DFT results

When the barium copper oxide BaCu3O4 (space group No. 123) (double counting: following, kelvin: 600) is calculated with PBEsol+DMFT at 600 K, the DMFT magnetic-ion character of the band-edge states (lesser of the two edge values, 0 if there is no gap or a broad band defines it) is 74 %.
We ran HSE06 on CaReSiO5 (space group No. 15) and found that its theoretical band gap is 2.71 eV.
When the chromium tin germanide Cr2SnGe (space group No. 26) is calculated with r2SCAN, the volume is 17.9 Å³ per atom.
When the zinc tin antimonide ZnSnSb2 (space group No. 156) is calculated with r2SCAN+rVV10, the heat of formation is -0.04 eV per atom.
When the ruthenium tungsten oxide Ru2WO6 (space group No. 14) is calculated with r2SCAN (remark: the magnetic order is undecided), the magnetic moment is 0.05 μB per atom.
We ran r2SCAN+U on BaCo2GeO6 (space group No. 12) and found that its magnetic moment is 0.00 μB per atom.
When the Ba-Cu-Ga compound Ba3Cu2Ga (space group No. 156) is calculated with r2SCAN, the ρ_calc is 4.58 g/cm^3, the E_hull (compound itself excluded from the hull) is 43 meV atom⁻¹, the cohesion energy is 2.94 eV per atom and the total DOS at the Fermi energy is 0.79 per eV per atom.
When PrCo2As2 (space group I4/mmm) is calculated with r2SCAN, the K0 is 109 GPa.
We ran r2SCAN on the manganese boride Mn3B (space group No. 63) and found that its EFM − E_min (minimum over collinear and non-collinear orders) is 215 meV per magnetic atom.
We ran HSE06 on the iron gallium oxide Fe3GaO6 (space group No. 143) and found that its theoretical band gap is 3.43 eV.
We ran r2SCAN+rVV10 on Sc2GeSe4 (space group No. 227) and found that its shear modulus is 8 GPa and its Young's modulus (Y) is 24 GPa.
We ran r2SCAN on the hafnium tantalum tungsten silicide Hf2Ta4W6Si (space group No. 166) and found that its theoretical band gap is 0.00 eV.
When Li5MgSbTe2 (space group Imm2) is calculated with r2SCAN+rVV10, the K0 is 30 GPa.
We ran r2SCAN on the gadolinium niobium oxide Gd3Nb4O3 (space group No. 139) and found that its ρ_calc is 9.09 g/cm^3, its E_hull (compound itself excluded from the hull) is 134 meV atom⁻¹, its cohesion energy is 6.36 eV per atom and its total DOS at the Fermi energy is 0.65 per eV per atom.
When the magnesium chromium oxide Mg6CrO7 (space group No. 12) is calculated with r2SCAN, the magnetic moment is 0.00 μB per atom.
We ran r2SCAN on CrSbS3 (space group No. 62) and found that its volume is 20.9 Å³ per atom.
When Bi3RuO7 (space group C2221) is calculated with r2SCAN, the heat of formation is -1.24 eV per atom.
When the sodium iron iodide Na2FeI4 (space group No. 38) is calculated with r2SCAN+U+rVV10, by a search for non-collinear orders, the M_tot (noncollinear) is 0.00 μB per formula unit.
When the manganese nickel silicide Mn3NiSi (space group No. 198) is calculated with r2SCAN, the ρ_calc is 6.60 g/cm^3, the E_hull (compound itself excluded from the hull) is 31 meV atom⁻¹, the cohesion energy is 4.13 eV per atom and the total DOS at the Fermi energy is 0.44 per eV per atom.
When Ni10Co7Fe6Si7O40 (space group No. 1) is calculated with r2SCAN (remark: the magnetic order is undecided), the magnetic moment is 0.24 μB per atom.
We ran r2SCAN on Cr2Mn4GeSiC2 (space group No. 38) and found that its shear modulus is 91 GPa and its Young's modulus (Y) is 223 GPa.
We ran r2SCAN+rVV10 on KLi2AlSi4O10F2 (space group No. 5) and found that its theoretical band gap is 6.24 eV.
When NaF3 (space group R-3m) is calculated with G₀W₀@HSE06, the minimum direct G0W0 band gap (HSE06 starting point) is 7.62 eV and the excess of the smallest direct quasiparticle bandgap over the fundamental one in one-shot GW from HSE06 is 0.00 eV.
When Cu2IBr (space group No. 156) is calculated with r2SCAN, the magnetic moment is 0.00 μB per atom.
When BaV2O2F8 (space group No. 2) is calculated with HSE06, the heat of formation is -3.15 eV per atom.
We ran r2SCAN on the zinc gallium lead arsenide ZnGa6PbAs8 (space group No. 216) and found that its shear modulus is 41 GPa and its Young's modulus (Y) is 102 GPa.
When the (110) facet of potassium tin telluride K3SnTe3 (space group No. 12) is calculated with r2SCAN, the γ_surf is 0.21 J m⁻².
When MnO (space group Pca21) is calculated with r2SCAN+U, the shear modulus is 24 GPa and the Young's modulus (Y) is 67 GPa. In the lab, MnO (Fm-3m) shows a Young's modulus of 176 GPa (polycrystal, 298 K). In the lab, MnO (manganosite, Fm-3m) shows a shear modulus of 68.7 GPa (298 K).
When the barium bismuth copper fluoride BaBiCuF7 (space group No. 2) is calculated with r2SCAN, the ρ_calc is 6.22 g/cm^3, the E_hull (compound itself excluded from the hull) is 49 meV atom⁻¹ and the cohesion energy is 4.27 eV per atom.
When Y2Ni2S5 (space group Cmcm) is calculated with r2SCAN+rVV10, the theoretical direct band gap is 1.35 eV.
We ran r2SCAN on the (100) facet of Ni6Ga3GeAs2 (space group No. 31) (no spin) and found that its γ_surf is 1.45 J m⁻².
We ran r2SCAN+rVV10 on LaBiRuO5 (space group P-1) (no spin) and found that its ρ_calc is 8.05 g/cm^3, its cohesion energy is 5.53 eV per atom and its total DOS at the Fermi energy is 0.153 per eV per atom.